Within MACE-MPA-0 (machine-learned potential), Au3AgY2Mg2 (space group #107) is found to have an average volume per atom of 21.0 Å3/atom.
A (110)-oriented slab of MoO2 (molybdenum dioxide) (roughly 10 angstroms thick) was studied in GGA-PBEsol, where its cell length a equals 2.692 Å, its cell length b equals 6.936 Å, its average nearest-neighbor distance equals 1.935 Å and its z_max − z_min of the atomic positions equals 9.876 Å.